CdAl4Sb4S in R3m / r²SCAN+rVV10 / average frequency weighted by the Cd partial VDOS: 89 cm-1 / average frequency weighted by the Al partial VDOS: 288 cm-1 / average frequency weighted by the Sb partial VDOS: 121 cm-1 / average frequency weighted by the S partial VDOS: 230 cm-1
Tb-Au-In compound Tb2Au2In in P4/mbm / r2SCAN / maximum phonon energy: 18 meV
BaY2S4 (barium yttrium sulfide) in Cmcm / r²SCAN+rVV10 / average frequency weighted by the Ba partial VDOS: 91 cm-1 / average frequency weighted by the Y partial VDOS: 148 cm-1 / average frequency weighted by the S partial VDOS: 220 cm-1
MgTiN2 (magnesium titanium nitride) in Pnma, at a temperature of 600 K / r2SCAN / frequency below which phonons contribute 50% of κ_L in 100 nm grains: 141 cm-1 / frequency below which phonons contribute 90% of κ_L in 100 nm grains: 354 cm-1
Th-Rh-Sn compound ThRhSn in P-62m / r2SCAN / dimensionless electron–phonon coupling (EPC) strength λ: 0.20 / proportion of the total e-ph coupling strength λ carried by the three lowest-lying branches: 32 % / T_c: 0.00 K / anisotropic T_c: 0.00 K / renormalized Sommerfeld coefficient γ_0(1 + λ_ep): 1.9 mJ/(K² mol of formula units) / sum of the spin-up and spin-down DOS at the Fermi energy: 0.23 per eV per atom
CaGa2As2 (calcium gallium arsenide) in P6_3/mmc, at a temperature of 300 K / r2SCAN / frequency below which phonons contribute 50% of κ_L in 100 nm grains: 81 cm-1 / frequency below which phonons contribute 90% of κ_L in 100 nm grains: 165 cm-1
Zn2GeSe4 in I-42m / r2SCAN (remark: without LO-TO splitting) / highest optical phonon frequency at Γ: 277 cm-1
DyP5 (dysprosium phosphide) in P2_1/m / r2SCAN / average frequency weighted by the Dy partial VDOS: 105 cm-1 / average frequency weighted by the P partial VDOS: 304 cm-1